Calculated properties

A B atom occupying a Si lattice site in SiO2 (space group Ibam) was studied in r2SCAN, against HSE06's band edges, where its energy separation between the deepest defect level and the nearest band edge equals 2.86 eV, its acceptor ionization energy ΔEA from the valence band edge equals 2.86 eV, its classical capture barrier equals 1.68 eV and its acceptor-related emission peak energy equals 3.22 eV.
Mo on Cu's site in Ag2CuPO4 (space group P1) was studied in r2SCAN, against HSE06's band edges, where its energy separation between the deepest defect level and the nearest band edge equals 0.80 eV, its defect-related photoluminescence (PL) peak energy equals 0.19 eV and its classical capture barrier equals 0.01 eV.
Within r2SCAN+rVV10, against HSE06's band edges, a H interstitial in TbTeI (space group Pmmn) (remark: 4f levels left out) is found to have an energy separation between the deepest defect level and the nearest band edge of 0.87 eV, a donor level below the CBM of 1.12 eV, an acceptor ionization energy ΔEA from the valence band edge of 0.87 eV and a formation energy of interstitial H⁺ with the Fermi level at the valence band maximum of 0.95 eV.
Li on Zn's site in CdZn4Te5 (space group P3m1) was studied in r2SCAN+rVV10, against HSE06's band edges, where its energy separation between the deepest defect level and the nearest band edge equals 0.19 eV, its donor level below the CBM equals 1.82 eV and its dopant acceptor level above the VBM equals 0.19 eV.